monoclinic HfO2(-111) hydroxylated to 2.3 bridged and 2.3 terminal OH groups/nm², surface O atom (bonded to 2 Hf, and to Ge of the adsorbate; 0.7 Å below the adsorbate-free surface's top heavy atom) beside reacted GeCl4 (split into Cl3Ge (on Hf and O) and Cl (on Hf)), adsorbed at a surface density of 0.76 × 10¹⁴ per cm² by HSE06 ΔSCF on r²SCAN+rVV10 geometries (remark: its lab check passed, but had no case like this; other products may be lower) -> core-level O 1s binding energy (from the vacuum level of the adsorbate-free surface, calibrated to one measured line) 535.41 eV, core-level O 1s binding-energy shift (relative to the substrate's own line) 0.22 eV